Calculated properties

At the r²SCAN+rVV10 level, trigonal F6 Ni1 P1 Rb1 (P3) shows a computed band gap of 2.6 eV. According to GGA-PBEsol, monoclinic In1 Li5 O4 (C2/m) has a computed band gap of 1.8 eV. At the HSE06 hybrid DFT level, tetragonal Mg1 S3 Zn2 (I-4m2) (at 1 GPa) shows a computed band gap of 3.7 eV. At the HSE06 hybrid DFT level, CuAu-ordered CuInSe2 shows a computed band gap of 0.7 eV. Measurements on CuInSe2 (chalcopyrite, I-42d) find a band gap of 1.0 eV (direct). At the r2SCAN meta-GGA level, tetragonal S4 Sn1 Zn2 (I-4) shows a computed band gap of 1.9 eV. At the r2SCAN meta-GGA level, tetragonal Co3 Cu1 Ni2 (P4/mmm) shows a computed band gap of 0.0 eV. At the GGA-PBEsol level, orthorhombic Ge1 Hf2 O8 Ti1 (C222) shows a computed band gap of 2.9 eV. According to HSE12+SOC, cubic F1 Na3 Te1 (Pm-3m) has a computed band gap of 3.4 eV. According to rVV10, hexagonal Mo1 Re2 S4 Se2 (P-6m2) has a computed band gap of 0.0 eV. At the r²SCAN+D3(BJ)-ATM level, tetragonal Au4 O3 (I41/amd) shows a computed band gap of 0.0 eV. According to r²SCAN+SOC, trigonal Ba1 Cu2 Mg1 Si2 (P-3m1) has a computed band gap of 0.0 eV. At the HSE06 hybrid DFT level, hexagonal Se2 Sn1 Ta1 (P-6m2) (-1.5% uniaxial strain along [1-100]) shows a computed band gap of 0.0 eV. At the r²SCAN0 level, tetragonal Mg1 Si1 Te4 Tl2 (I-42m) shows a computed band gap of 2.0 eV. According to B1WC, Ba2LaRuO6 (R-3) (+2% uniaxial strain along [0001]) (remark: not the ground state) has a computed band gap of 1.9 eV. According to HSE06 hybrid DFT, tetragonal scheelite BiVO4 (+2% uniaxial strain along [001]) has a computed band gap of 3.3 eV. According to rVV10, monoclinic Ag1 Au1 S2 (C2/m) (+1% uniaxial strain along [100]) has a computed band gap of 0.0 eV.